Q: What does WC give for defect chalcopyrite CdAl2Te4 (I-4, tetragonal)?
A: The calculated VBM–CBM gap is 1.6 eV.